Computed values

HSE06 (partly with r2SCAN force constants) + T-matrix and Boltzmann transport predicts that Mn in an interstitial position (Mn_i) in carbon (Fd-3m) (defect charge +1, concentration 1e20 cm⁻³, carrier-phonon scattering not included) (remark: the same calculation in r2SCAN missed its lab check on dopants that give free carriers; from a small supercell, whose images affect the defect strongly) has a lattice thermal conductivity at 300 K (with only the defect's force-constant change, as if it had no mass) of 404 W/(m K).
HSE06 (partly with r2SCAN force constants) + T-matrix and Boltzmann transport predicts that Zn-site Al (Al_Zn) in B4 zinc(II) oxide (defect charge +1, conc. 1E20 cm-3, w/o free-carrier scattering, directional avg.) (remark: the same calculation in r2SCAN missed its lab check on dopants that give free carriers; the defect's scattering is probably a little low) has a lattice thermal conductivity at 300 K (free paths limited by boundaries to 20 nm) of 9.80 W/(m K), a lattice thermal conductivity at 300 K (free paths limited by boundaries to 100 nm) of 19.0 W/(m K) and a lattice thermal conductivity at 300 K (free paths limited by boundaries to 1000 nm) of 32.6 W/(m K).
HSE06 (partly with r2SCAN force constants) + T-matrix and Boltzmann transport predicts that In-site Au (Au_In) in bixbyite indium sesquioxide (In(S6) site, q = +2, without phonon-carrier scattering, n_def = 1e20 cm⁻³) (remark: the same calculation in r2SCAN missed its lab check on dopants that give free carriers) has a lattice thermal conductivity at 300 K (with only the defect's mass change) of 11.8 W/(m K).
PBEsol (partly with r2SCAN force constants) + T-matrix and Boltzmann transport predicts that B in an interstitial position (B_i) in wurtzite aluminum nitride (defect charge +1, conc. 1E20 cm-3, w/o free-carrier scattering, directional avg.) (remark: the same calculation in r2SCAN missed its lab check on dopants that give free carriers; the defect's scattering is probably a little low) has a lattice thermal conductivity at 300 K (free paths limited by boundaries to 20 nm) of 25.9 W/(m K), a lattice thermal conductivity at 300 K (free paths limited by boundaries to 100 nm) of 51.0 W/(m K) and a lattice thermal conductivity at 300 K (free paths limited by boundaries to 1000 nm) of 86.9 W/(m K).
HSE06 (partly with r2SCAN force constants) + T-matrix and Boltzmann transport predicts that Si-site Cr (Cr_Si) in zinc-blende Ge0.5Si0.5 (ordered supercell, q = 0, 2 unpaired spins) (remark: the same calculation in r2SCAN missed its lab check; leaves out scattering by the defect's spin or reorientation; from a small supercell, whose images affect the defect strongly; the real, disordered material conducts heat much less well) has a lattice thermal conductivity at 300 K (1e17 defects/cm³) of 132 W/(m K), a lattice thermal conductivity at 300 K (1e18 defects/cm³) of 124 W/(m K), a lattice thermal conductivity at 300 K (1e19 defects/cm³) of 94.0 W/(m K), a lattice thermal conductivity at 300 K (1e20 defects/cm³) of 46.4 W/(m K) and a lattice thermal conductivity at 300 K (1e21 defects/cm³) of 16.5 W/(m K).
PBEsol (partly with r2SCAN force constants) + T-matrix and Boltzmann transport gives C-site Ba (Ba_C) in beta-silicon carbide (q = +4, no scattering by free electrons or holes) (remark: the same calculation in r2SCAN missed its lab check on dopants that give free carriers; the defect's scattering is probably a little low; from a small supercell, whose images affect the defect strongly) a lattice thermal conductivity at 300 K (1e17 defects/cm³) of 477 W/(m K), a lattice thermal conductivity at 300 K (1e18 defects/cm³) of 455 W/(m K), a lattice thermal conductivity at 300 K (1e19 defects/cm³) of 348 W/(m K) and a lattice thermal conductivity at 300 K (1e20 defects/cm³) of 137 W/(m K).
r2SCAN + T-matrix and Boltzmann transport predicts that Cu in an interstitial position (Cu_i) in zinc-blende aluminum arsenide (defect charge +1, concentration 1e20 cm⁻³, carrier-phonon scattering not included) (remark: this method missed its lab check on dopants that give free carriers; the defect's scattering is probably a little low) has a lattice thermal conductivity at 300 K (with only the defect's force-constant change, as if it had no mass) of 53.4 W/(m K).
r2SCAN + T-matrix and Boltzmann transport gives Ga-site Ge (Ge_Ga) in monoclinic gallia (1 × 10²⁰ defects per cm³ on tetrahedral gallium sites, each of charge +1, excluding scattering by free electrons and holes, mean over crystal directions) (remark: this method missed its lab check on dopants that give free carriers; the defect's scattering is probably a little low) a lattice thermal conductivity at 300 K (free paths limited by boundaries to 20 nm) of 5.95 W/(m K), a lattice thermal conductivity at 300 K (free paths limited by boundaries to 100 nm) of 9.82 W/(m K) and a lattice thermal conductivity at 300 K (free paths limited by boundaries to 1000 nm) of 15.0 W/(m K).